an P atom occupying an Nb site in amorphous NbN (arithmetic mean over sites) was studied in PBEsol on r2SCAN geometries (remark: not checked against measurements; a learned potential made the glass; some hops don't start from their lowest state; sites were chosen for an easy hop of the host's atom), where its barrier to hop into a neighbouring Nb vacancy equals 0.74 eV.
Within DFT (r2SCAN), an In atom (bonded to 5 O; 3.58 Å from the defect) at interstitial H (charge +1; as a hydroxyl; nearest metals Ga at 2.5 Å, In at 2.5 Å, Ga at 2.7 Å, In at 2.7 Å and Ga at 3.0 Å) in amorphous indium gallium oxide with an atomic In:Ga ratio of 3:1 (remark: such values missed their lab check, which had only other elements; a learned potential made the glass; includes a lasting rearrangement of the glass) is found to have a quadrupole coupling C_Q of ¹¹⁵In of 276 MHz and a field-gradient asymmetry η of 0.47.
F trapped at a vacancy of Al in Ni2Al3 (P-3m1) (the lowest of the inequivalent Al sites, F next to 2 Al, one Ni atom moved from its own site to a site of Al, including the vacancy's formation, F taken from F2 gas, removed Al referred to the pure element) was studied in DFT (r2SCAN) (remark: not checked against measurements), where its solution energy (without zero-point energy) equals -0.15 eV and its solution energy (with zero-point energy) equals -0.13 eV.
Within r2SCAN+rVV10, one H2 molecule in amorphous CaMgSi2O6 (at one cell's lowest site, centred 2.13 Å from the nearest atom of the undisturbed glass, closest contact H to O 2.17 Å, at rest) (remark: a learned potential made the glass; bonds of the glass change) is found to have a Bader charge of the molecule of -0.02 e, a bond length in the molecule of 0.755 Å, a largest displacement of an atom of the glass of 0.61 Å and a strain energy of the glass of 0.08 eV.
the C6H6* to CHCHCHCHCHCH* step on Ir(100) was studied in RPBE//rev-vdW-DF2, where its activation barrier from the adsorbed reactant equals 1.56 eV and its energy of the transition state relative to the gas-phase reactant equals 0.14 eV.
The S_O–Sr_Hf pair in monoclinic hafnium oxide (P2_1/c) (charge -1, spin 1/2, on the O site with 3 Hf at a mean 2.08 Å, about C1 symmetry, nucleus: O with 3 Hf at 2.06 to 2.25 Å and 1 S at 2.33 Å, 2.33 Å from the atom with the most spin) was studied in hybrid DFT (HSE06) (remark: this charge is never the stable one), where its isotropic ¹⁷O hyperfine coupling a equals -58.7 MHz, its axial ¹⁷O hyperfine coupling b (A∥ = a + 2b) equals -47.5 MHz, its quadrupole coupling eQVzz/h of ¹⁷O equals -3.07 MHz, its field-gradient asymmetry η equals 0.29, its net spin on the atom (in its Voronoi cell) equals 0.281 electrons and its net s spin on the atom (in its PAW sphere) equals 0.009 electrons.
Within r2SCAN on HSE06 geometries, the F_O–F_O pair in sapphire (alumina) (charge -1, spin 1/2, about C1 symmetry, nucleus: O with 4 Al at 1.84 to 2.07 Å, 2.98 Å from the atom with the most spin) (remark: this charge is never the stable one) is found to have a quadrupole coupling eQVzz/h of ¹⁷O of 3.00 MHz and a net spin on the atom (in its Voronoi cell) of 0.071 electrons.
Within r2SCAN+rVV10, WSSe bilayer sliding from AbA BcB to AbA CaC stacking, lower layer S-W-Se and upper layer Se-W-S from the bottom (anion sites in capitals, lowest plane first, at a biaxial strain of -4%) (remark: this method missed its lab check) is found to have a width of a shear domain wall (Frenkel-Kontorova model) of 5.61 nm.